Computed values

When the (010) surface of Y4N2Te2Se [C2/m] (ending in Y4N2Te2Se over Y4N2Te2Se) is calculated with r2SCAN, the surface energy is 1.11 J/m^2.
We ran r2SCAN on the SrMgAu2Ga (112) surface [I-4m2, #119] (Au-terminated, with SrMgGa beneath) and found that its surface energy is 0.73 J/m^2.
When the SrB2S4 (010) surface [P21/c, #14] (S-terminated, with B beneath) is calculated with r2SCAN, the surface energy is 0.25 J/m^2.
When the (10-11) surface of Pt3In2 [P63/mmc] (ending in PtIn over Pt3In2) is calculated with r2SCAN, the surface energy is 1.27 J/m^2.
We ran r2SCAN on the Sr3Pt4Si2 (010) surface [C2/m, #12] (Sr3Pt4Si2-terminated, with Sr3Pt4Si2 beneath) and found that its surface energy is 1.18 J/m^2.
We ran r2SCAN+rVV10 on the (101) surface of In2Se5 [I4/m] (ending in Se over In, Se and Se) and found that its surface energy is 0.44 J/m^2.
We ran r2SCAN on the (100) surface of BaPdAuIn2 [P4/nmm] (ending in BaPdAuIn2 over BaPdAuIn2) and found that its surface energy is 0.75 J/m^2.
When the CsLaP4O12 (10-2) surface [P21, #4] (terminated by half a layer of O, with O beneath) is calculated with r2SCAN, the surface energy is 0.37 J/m^2.
When the (100) surface of YbSe2 [P4/nmm] (ending in YbSe2 over YbSe2) is calculated with r2SCAN, the surface energy is 0.86 J/m^2.
We ran r2SCAN on the Y4CrOS6 (010) surface [Pmn21, #31] (terminated by 2 S, with Y and YO beneath) and found that its surface energy is 0.79 J/m^2.
We ran r2SCAN on the NiPt2O6 (0001) surface [P-31m, #162] (terminated by half a layer of Ni, with 3 O beneath) and found that its surface energy is 0.70 J/m^2.
We ran r2SCAN on the Fe3Rh4Zn (11-20) surface [R-3m, #166] (Fe3Rh4Zn-terminated, with Fe3Rh4Zn beneath) and found that its surface energy is 2.20 J/m^2.
When the (001) surface of Nb6O [C2/m] (ending in half a plane of O over 2 Nb) is calculated with r2SCAN, the surface energy is 2.12 J/m^2.
We ran r2SCAN on the Cu2PtO5 (100) surface [C2/c, #15] (O-terminated, with Cu beneath) and found that its surface energy is 0.84 J/m^2.
We ran r2SCAN on the Ba4B2ON4 (100) surface [Cmce, #64] (Ba-terminated, with BN2 beneath) and found that its surface energy is 0.30 J/m^2.
When the (010) surface of Y5Si4 [P21/c] (ending in 3 Y over Y) is calculated with r2SCAN, the surface energy is 1.30 J/m^2.
We ran r2SCAN on the (100) surface of LaSi [Cmcm] (ending in LaSi over LaSi) and found that its surface energy is 1.32 J/m^2.
When the LaScGe (001) surface [I4/mmm, #139] (La-terminated, with Ge beneath) is calculated with r2SCAN, the surface energy is 0.63 J/m^2.
When the MnPt4Zn3 (001) surface [I4/mmm, #139] (terminated by half a layer of Zn, with 2 Pt beneath) is calculated with r2SCAN, the surface energy is 1.76 J/m^2.
We ran r2SCAN on the (0001) surface of Hf2ZrC3 [P-3m1] (ending in half a plane of Zr over C) and found that its surface energy is 4.05 J/m^2.
When the (110) surface of L12 Pd3Sn [Pm-3m] (ending in half a plane of Pd over PdSn) is calculated with r2SCAN, the surface energy is 1.50 J/m^2.
We ran r2SCAN on the Sr3V2H2O5 (001) surface [Immm, #71] (O-terminated, with Sr beneath) and found that its surface energy is 0.75 J/m^2.
When the C4H6MnO6 (010) surface [P212121, #19] (H-terminated, with HO, O, H (out of C2H), half a layer of H, 2 C (out of C2H) and O beneath) is calculated with r2SCAN+U+rVV10, the surface energy is 0.40 J/m^2.
We ran r2SCAN on the (001) surface of BaOs2P2 [I4/mmm] (ending in half a plane of Ba over P) and found that its surface energy is 0.74 J/m^2.